Computed values

[PBEsol] Zn₂CdMgS₄ (I4̄2m, No. 121): bulk modulus B_0 = 68 GPa
[HSE06] Pb₆S₂TeSe₃ (Amm2, No. 38): crystal density = 7.819 g cm⁻³, mean nearest-neighbour distance = 2.941 Å, unit cell dimension a = 6.179 Å, cell length b = 6.180 Å, c-axis length = 18.60 Å, average nearest-neighbor distance around Se (CN = 6) = 3.107 Å
[MACE-MPA-0 (machine-learned potential)] Cd3S2Se (Immm) (remark: without LO-TO splitting): ω_max(Γ) = 216 cm^-1
[HISS+SOC] In₂NbTi₃ (P4/mmm, No. 123), at 10 GPa: calculated band gap = 0.00 eV
[r2SCAN+D3(BJ)] Ga₆In₂Se₇S (P3m1, No. 156), +0.5% biaxial strain in the (0001) plane: cell volume per atom = 25.6 Å3/atom
[PBEsol] Sr₄TeSe₃ (R3̄m, No. 166) (remark: without LO-TO splitting): ω_max(Γ) = 184 cm^-1
[PET-OMat-S (machine-learned potential)] V5Al (P4/mmm): formation energy = -0.09 eV/atom
[PBEsol] Pt₂BaBAs (I4mm, No. 107): D(E) averaged from about 0.2 eV below to about 0.2 eV above E_F = 0.619 states/eV per atom, intraband plasma frequency ω_p (isotropic average) = 2.064 eV, basal-plane Drude plasma energy ħω_p = 2.351 eV, unscreened plasma frequency along c = 1.312 eV, orientation-averaged ρλ product = 24.06 10⁻¹⁶ Ω m², ρλ figure of merit for basal-plane transport = 18.38 10⁻¹⁶ Ω m²
[PBEsol] InIrRuZr (I4̄m2, No. 119): calculated band gap = 0.00 eV
[PBEsol+U] ZnMgSiO₄ (Cmc2₁, No. 36): calculated band gap = 3.30 eV
[HSEsol] CaLaPdGa (F-43m): calculated band gap = 0.00 eV
[PBEsol+DMFT] WNbCN (Pm, No. 6): maximum long-time d-shell magnetic moment in the paramagnetic phase = 0.027 μ_B, largest instantaneous d-electron local moment = 1.631 μ_B, quasiparticle mass enhancement 1/Z = 1.036
[LDA] MoW₃ (P4/nmm, No. 129), on the lattice of Ta3Mo (remark: doubtful): D(E) averaged from about 0.2 eV below to about 0.2 eV above E_F = 0.499 states/eV per atom
[mBEEF] PtLaAs (P6₃/mmc, No. 194): calculated band gap = 0.00 eV
[rVV10] Pt₃S₅O (R3, No. 146): cell volume per atom = 18.0 Å3/atom
[r2SCAN+SOC] Zr2MgIn (I4/mmm): formation energy = -0.24 eV/atom
[HISS] Sc4InN2S (P-6m2), on the lattice of Sc4InC2S: calculated band gap = 0.00 eV
[PBEsol] Al₂NP (Pmc2₁, No. 26), at 4 GPa: cell volume per atom = 14.3 Å3/atom
[r²SCAN] SnMo₃ (Pm3̄n, No. 223), on the lattice of Mo3Al: D(E) averaged from about 0.2 eV below to about 0.2 eV above E_F = 0.520 states/eV per atom
[HSE06] HgCu₂O₄ (I4₁/amd, No. 141), on the lattice of Cu2ZnO4: calculated direct band gap = 2.223 eV
[WC] In2Ga4PAs5 (P3m1): calculated band gap = 0.00 eV
[HSE06] AuTiZr (I4mm, No. 107): D(E) averaged from about 0.2 eV below to about 0.2 eV above E_F = 0.294 states/eV per atom, ⟨v_F⟩ = 5.538 10⁵ m/s, shear modulus (VRH average) = 62.61 GPa, Young's modulus (Voigt–Reuss–Hill average) = 163.0 GPa, C11 = 213.1 GPa, C12 = 86.96 GPa
[BEEF-vdW] C15 Cr₂Nb (Fd3̄m, No. 227) (remark: without LO-TO splitting): ω_max(Γ) = 408 cm^-1
[PBEsol] Sn₂Au₂CuAg₃ (Amm2, No. 38): formation energy = -0.04 eV/atom
[PET-OMat-S (machine-learned potential)] HfSc₂N (Immm, No. 71), +2.4% biaxial strain in the (001) plane, other dimensions held: min. optical phonon freq. at Γ (imag. as negative) = 139.9 cm^-1
[PBEsol] Co₅Mo (P6̄2m, No. 189): net magnetic moment μ = 0.63 μB/atom
[TASK] Sr3BiBr3 (Pm-3m): electron band mass = 0.44 m_e
[HSE06] Ga₄InN₃As₂ (R3m, No. 160): D(E) averaged from about 0.2 eV below to about 0.2 eV above E_F = 0.080 states/eV per atom
[SCAN0] ZnNa₂SiS₂Se₂ (Fmm2, No. 42), +2.4% biaxial strain in the (010) plane, other dimensions held: calculated direct band gap = 3.370 eV
[r²SCAN] Bi₃Y₃La₃Te₂Se (Cm, No. 8): smallest first-neighbour distance of tellurium = 3.136 Å, longest Te–neighbour distance in the first coordination sphere = 3.265 Å
[HSE06] MgPd2Ga (Fm-3m): D(E) averaged from about 0.2 eV below to about 0.2 eV above E_F = 0.313 states/eV per atom, ⟨v_F⟩ = 10.96 10⁵ m/s
[HSE06] Sr2ThLi2Se5 (C2/m): calculated direct band gap = 2.374 eV, orientationally averaged effective hole mass (harmonic average) = 0.534 m_e